| Formula | System | Theory | Remark | Calculated widest band gap in the vicinity of the Fermi level [eV] | Calculated energy gap between occupied and unoccupied states [eV] |
|---|---|---|---|---|---|
| FeCl3 | zirconium dopant on an iron site in a sheet, 1 in 8 | PBE | doubtful: the moment doesn't fit the electron count, so bands are partly filled on this k-mesh | 0.705 | 0.000 |